With r2SCAN meta-GGA, we obtain for a single H substituting for one O in amorphous In–Sb oxide of composition In:Sb = 5:1 (mean value over the sites) (remark: a learned potential made the glass; not checked against measurements) a H incorporation energy per atom in the vacancy, referenced to H2 gas, charge 0 when empty and +1 when filled, Fermi level at the CBM (negative is favorable) of -0.48 eV and a H incorporation energy per atom in the vacancy, referenced to H2 gas, charge +2 when empty and +1 when filled, Fermi level at the CBM (negative is favorable) of 0.51 eV.